{"compound": "AlMo₅PtTi", "space_group": "#25", "system": "Pt_Ti×, 32-atom cell, chemical potentials of the pure elements", "method": "DFT-PBEsol", "ΔEf [eV]": 0.3}